First-principles data

crystal, system, theory, remark, "core-level Nb 3d5/2 binding energy (from the vacuum level, calibrated to one measured line) [eV]"
gaseous niobium pentafluoride (NbF5), "Nb atom (bonded to 5 F), isolated molecule", HSE06 ΔSCF on r2SCAN+rVV10 geometries, "its lab check passed, but lacked some of these elements; its calibration, in a metal, may not carry over; less sure for a transition metal in a compound", 217.36